First-principles data

| formula | space group | case | functional | remark | result | observed |
|---|---|---|---|---|---|---|
| ZrTaSi | Ima2 | - | r2SCAN | - | volume per atom 17.5 Å³/atom | - |
| Hg3PbF8 | Pm-3m | - | LDA | - | bulk elastic modulus 113 GPa | - |
| Zn2SSe | P-4m2 | +4.5% biaxial strain in the (001) plane, other dimensions held | GW (G0W0@PBE) | - | calculated minimum direct energy gap 2.204 eV | - |
| TaNb2CN2 | P3m1 | - | r2SCAN | - | ab-plane electron-phonon resistivity at 300 K 16.39 μΩ·cm; phonon-induced electrical resistivity in the c direction at 300 K 95.86 μΩ·cm; electron-phonon interaction constant lambda 0.308; mean free path of electrons at 300 K 6.980 nm | - |
| B1 YAs | - | - | PET-OMat-S (machine-learned potential) | - | longitudinal sound speed in the polycrystalline material 5.020 km/s; aggregate shear-wave velocity V_S 2.973 km/s; θ_D^el 336.3 K | - |
| Li4Br3Cl | Pm-3m | - | TPSS | doubtful: it includes the strain energy of another functional's geometry | energy of mixing ΔE_mix (reference states: LiCl and LiBr, both in space group Fm-3m) 11.20 meV/atom | - |
| AlB2-type TaB2 | P6/mmm | - | PBEsol | - | elastic stiffness coefficient c33 477.0 GPa; elastic stiffness coefficient c44 227.2 GPa; highest zone-center phonon frequency of the computed cell 816.4 cm^-1; polycrystalline Poisson's ratio ν (Hill average) 0.228; longitudinal sound speed in the polycrystalline material 6.980 km/s; aggregate shear-wave velocity V_S 4.144 km/s | - |
| Ti2AlN | P63/mmc | at 5 GPa | PBE | - | electronic density of states near the Fermi level (within about 0.2 eV) 0.462 states/eV per atom | - |
| ZrPd2Si2 | I4/mmm | - | LDA | - | E_form -0.87 eV/atom | - |
| fcc Pt | - | - | PBEsol | - | θ_D^el 240.0 K | Debye temperature = 225 K (fcc, 298 K) |
| Pt6ZnSn | Fm-3m | - | PET-OMAD-S (machine-learned potential) | - | E_form -0.37 eV/atom | - |
| white tin (Sn) | - | - | r2SCAN | - | ab-plane electron-phonon resistivity at 300 K 9.396 μΩ·cm; phonon-induced electrical resistivity in the c direction at 300 K 16.14 μΩ·cm; electron-phonon interaction constant lambda 0.794; mean free path of electrons at 300 K 8.662 nm | resistivity = 9.9 μΩ cm (β, single crystal, in the basal plane, 298 K), resistivity = 13.3 μΩ cm (tetragonal, along c, 298 K), electron–phonon coupling constant = 0.72 (tunnelling) |